Computed values

| Formula | Space group | System | Functional | Remark | Result |
|---|---|---|---|---|---|
| CrVO4-type InO₄P | - | valence-band holes | r2SCAN + SOC | - | thermoelectric power (TEP) at 900 K with doping of 1e+18 per cubic centimetre 741 μV K⁻¹; thermoelectric power (TEP) at 900 K with doping of 1e+19 per cubic centimetre 543 μV K⁻¹; thermoelectric power (TEP) at 900 K with doping of 1e+20 per cubic centimetre 348 μV K⁻¹; thermoelectric power (TEP) at 900 K with doping of 1e+21 per cubic centimetre 178 μV K⁻¹ |
| K₆MnTe₄ (potassium manganese telluride) | No. 186 | temp. 300 K | r2SCAN+rVV10 | - | 50% thermal conductivity accumulation frequency at 100 nm grain size 28 1/cm; 90% thermal conductivity accumulation frequency at 100 nm grain size 72 1/cm |
| wurtzite GaP | - | temp. 300 K | r²SCAN | - | cubic anharmonicity of the forces at classical thermal amplitudes as a percentage of the harmonic term 15; Γ_4ph as a percentage of Γ_total for heat-carrying phonons 19; coherences' conductivity κ_C as a percentage of total lattice thermal conductivity 0.00 |
| InSnF₃ (indium tin fluoride) | No. 8 | - | r2SCAN and r2SCAN+rVV10 | signs depend on the cell's orientation | linear electrooptic coefficient r42 (ionic term) 15.4 pm/V; linear electrooptic coefficient r62 (ionic term) -12.4 pm/V; linear electrooptic coefficient r11 (ionic term) -10.5 pm/V; linear electrooptic coefficient r23 (ionic term) 5.84 pm/V; linear electrooptic coefficient r13 (ionic term) 5.92 pm/V; linear electrooptic coefficient r31 (ionic term) -2.76 pm/V |